Computed values

When Sr2Gd3Mg4 [I4/mmm] is calculated with GGA-PBE, the B_0 is 26 GPa.
When NpP2 [I4mm] is calculated with r²SCAN, the B_0 is 78 GPa.
When KCuThSe3 [Cmcm] is calculated with GGA-PBE, the volumetric mass density is 5.53 g/cm^3 and the cohesive energy of the solid is 4.44 eV atom⁻¹.
When SmRh [Pm-3m] is calculated with r²SCAN (remark: 4f moments left out), the net magnetization is 0.00 Bohr magnetons per atom.
We ran r2SCAN+U on KV4O5 [P1] and found that its volumetric mass density is 4.86 g/cm^3 and its decomposition energy (negative if stable) is 34 meV atom⁻¹.
When silver(I,III) oxide (AgO) [R-3] is calculated with r²SCAN, the volumetric mass density is 7.88 g/cm^3, the decomposition energy (negative if stable) is 34 meV atom⁻¹, the cohesive energy of the solid is 2.98 eV atom⁻¹ and the Fermi-level density of states is 0.57 per eV per atom. Experiment gives AgO (P21/c) a density of 7.44 g/cm³ (298 K).
We ran GGA-PBE on Eu2CuBe3Ge4 [P-4m2] and found that its net magnetization is 1.37 Bohr magnetons per atom.
When dimolybdenum nitride (Mo2N) [Fd-3m] is calculated with r²SCAN, the formation energy is -0.28 eV atom⁻¹. Measurements on Mo2N (phase not stated) find a formation enthalpy of -19.5 kcal/mol (298 K).